Calculated properties

Compound & Case & Functional & Remark & Result \\
\hline
HI on an a-SiO$_2$ surface with an OH density of 4.1 nm⁻² & coverage 0.69 per nm², intact & r²SCAN+rVV10 & this method missed its lab check; one small patch, and a learned potential made the glass; the surface is metastable, as it has a lower form & ΔE$_{ads}$ (negative means binding) -0.43 eV \\
HCHO on an a-Al$_2$O$_3$ surface with an OH density of 7.2 nm⁻² & coverage 0.90 per nm², intact & ωB97M-V//r²SCAN+rVV10 & not checked against measurements; one small patch, and a learned potential made the glass; the surface is metastable, as it has a lower form; at best metastable, as a reacted form is lower in r2SCAN+rVV10 & ΔE$_{ads}$ (negative means binding) -0.93 eV \\
SiH$_3$Cl_ads on molybdenum (111) & - & optB88-vdW//rev-vdW-DF2 & the same calculation in rev-vdW-DF2 missed its lab check; some starts fell apart, so it may be short-lived & binding energy to the surface (negative if bound) -1.86 eV; formation energy taking SiH$_4$(g), HCl(g) and H$_2$(g) as reference states -2.64 eV \\
ZrCl$_4$ adsorbed on the clean, buckled-dimer Si(100)-p(2×2) surface & coverage 0.85 per nm², intact & RPA@PBEsol//r²SCAN+rVV10 & not checked against measurements; partly dissociated, with a bond stretched by over 18%; at best metastable, as a reacted form is lower in r2SCAN+rVV10 & ΔE$_{ads}$ (negative means binding) -1.64 eV \\
Ru(acetylacetonato)3 on (0001)-oriented Ru with predeposited H at an areal density of 7.5 atoms/nm² & 1.59 nm² cell, acac: acetylacetonate & optB88-vdW//rev-vdW-DF2 & the same calculation in rev-vdW-DF2 missed its lab check on clean surfaces & binding energy to the surface (negative if bound) -2.77 eV; change in adsorption energy relative to the clean surface (positive = weaker binding) 0.31 eV \\
SiH$_3$N(C(CH$_3$)(NCH$_3$))(CH$_3$) adsorbed on Ni/Si-terminated NiSi(111) & - & rev-vdW-DF2 & this method missed its lab check; some starts fell apart, so it may be short-lived & binding energy to the surface (negative if bound) -2.37 eV; formation energy w.r.t. CH$_4$(g) + NH$_3$(g) + SiH$_4$(g) + H$_2$(g) 1.90 eV \\
GaCl$_3$ on Si$_{0.5}$Ge$_{0.5}$(100)-(2×1):H, one H on every dimer atom & coverage 0.82 per nm², intact & rev-vdW-DF2//r²SCAN+rVV10 & not checked against measurements; one random arrangement of the alloy; counts from the monomer, though the vapour can be largely dimers; at best metastable, as a reacted form is lower in r2SCAN+rVV10 & ΔE$_{ads}$ (negative means binding) -0.68 eV \\
N2 adsorbed on hydroxylated wurtzite ZnO(10-10), with 3.0 terminal OH, 3.0 bridging OH and 3.0 H2O per nm² & coverage 0.75 per nm², intact & HSE06-D3//r²SCAN+rVV10 & not checked against measurements & ΔE$_{ads}$ (negative means binding) -0.17 eV \\
SiI$_3$CH$_3$ on Si-terminated tetragonal MoSi$_2$(112) & - & RPBE//rev-vdW-DF2 & the same calculation in rev-vdW-DF2 missed its lab check & binding energy to the surface (negative if bound) 0.30 eV; formation energy w.r.t. CH$_4$(g) + SiH$_4$(g) + HI(g) + H$_2$(g) -1.28 eV \\
HNEtMe adsorbed on fluorinated monoclinic HfO2(-111), with 18.3 F per nm² & coverage 0.76 per nm², intact & r²SCAN+rVV10 & not checked against measurements; the surface is metastable, as it has a lower form; a bond of the surface opens & ΔE$_{ads}$ (negative means binding) -1.52 eV \\
SiMe3Cl adsorbed on Ge(100)-(2×1), with one H on each dimer atom & coverage 0.78 per nm², intact & r²SCAN+rVV10 & not checked against measurements & ΔE$_{ads}$ (negative means binding) -0.33 eV \\
NO adsorbed on TiN(111) with a full monolayer of NH at the next N lattice sites & coverage 1.08 per nm², intact & vdW-DF2 & not checked against measurements; an idealized termination; a bond of the surface opens & ΔE$_{ads}$ (negative means binding) -0.81 eV \\
atomic F adsorbed on W(110) & - & r²SCAN+rVV10//rev-vdW-DF2 & the same calculation in rev-vdW-DF2 missed its lab check & binding energy to the surface (negative if bound) -5.00 eV; E$_f$ (vs. HF(g), H$_2$(g)) -1.33 eV \\
AlH2(N(CH3)2) adsorbed on Al-terminated θ-CuAl2(001) & - & rev-vdW-DF2 & this method missed its lab check; some starts fell apart, so it may be short-lived & binding energy to the surface (negative if bound) -2.27 eV; formation energy w.r.t. Al(s) + CH$_4$(g) + NH$_3$(g) + H$_2$(g) 0.10 eV \\
ZnEt2 adsorbed on a free monolayer of WS2 & coverage 0.72 per nm², intact & RPBE-D3//r²SCAN+rVV10 & not checked against measurements & ΔE$_{ads}$ (negative means binding) -0.63 eV \\
MeCHO adsorbed on β-Si3N4(0001) with 6.0 NH2 and 6.0 NH per nm² & coverage 0.67 per nm², intact & HSE06-D3//r²SCAN+rVV10 & not checked against measurements; at best metastable, as a reacted form is lower in r2SCAN+rVV10 & ΔE$_{ads}$ (negative means binding) -0.42 eV \\